* KZnN$_3$O$_6$ (space group #146): DFT (PBEsol) compression modulus 35 GPa
* Pb4HgSe5 (space group R-3m): PET-MAD-S 1.6 (machine-learned potential) lowest zone-centre optic mode frequency (negative when imaginary) 24.90 cm-1
* C$_7$H$_{10}$N$_2$O$_2$ (space group #2), 6 GPa: r²SCAN+D3(BJ) lowest zone-centre optic mode frequency (negative when imaginary) 103.2 cm-1
* C5H6N2O5 (space group P-1): GW (G0W0 from r²SCAN) theoretical smallest direct gap 5.356 eV
* Ba$_2$CaTaS$_6$ (space group #12): DFT (PBEsol) mean density of states in a window of roughly ±0.2 eV centred on E$_F$ 0.607 states/eV per atom
* La2CuAu3Sn4 (space group P-4m2), +1.6% biaxial strain in the (110) plane: DFT (r2SCAN) mean density of states in a window of roughly ±0.2 eV centred on E$_F$ 0.382 states/eV per atom, energy relative to the unstrained structure 4.711 meV per atom, average in-plane normal stress (+ tensile, − compressive) 1.992 GPa
* AuTlBr$_4$ (space group #12): SCAN theoretical smallest direct gap 1.172 eV
* V$_4$MoSi$_3$C$_8$ (space group #156): DFT (r2SCAN) volume per atom 11.2 Å3/atom
* HfTi$_3$MoTe$_{10}$ (space group #156): PBEsol+DMFT largest paramagnetic-state d-shell local moment at long times 0.415 μ_B, max. instantaneous d moment 1.931 μ_B, m*/m$_{band}$ 1.170
* Eu$_2$Co$_3$RuSi$_4$ (space group #21), ε_[010] = +1%, uniaxial: DFT (PBEsol) volume per atom 15.4 Å3/atom
* TaTiRu$_2$ (space group #123): TM mean density of states in a window of roughly ±0.2 eV centred on E$_F$ 0.960 states/eV per atom, average Fermi velocity 3.225 10⁵ m/s
* SrPdPO$_6$ (space group #149): DFT (PBEsol) enthalpy of formation -1.72 eV/atom
* Mn2CoIn (space group F-43m), +2.4% biaxial strain in the (001) plane: DFT (PBEsol) (remark: doubtful) volume per atom 13.5 Å3/atom
* WPt$_7$ (space group #225): PET-OMat-S (machine-learned potential) volume per atom 15.6 Å3/atom
* ordered Ga$_{0.25}$Al$_{0.75}$As$_{0.5}$P$_{0.5}$ (space group #6), ε_[010] = -4.5%, uniaxial: GFN1-xTB (tight binding) energy relative to the unstrained structure 14.26 meV per atom, uniaxial stress (tension positive) -4.843 GPa
* Cs$_2$PdF$_3$Br (space group #38), biaxially strained by -1.5% in the (001) plane: hybrid DFT (HSE06) a-axis length 4.106 Å, b 10.54 Å, lattice parameter c 8.736 Å, density ρ 4.470 g/cm³, avg. NN distance r$_{NN}$ 2.345 Å, shortest Pd–X distance (X in the first shell) 1.969 Å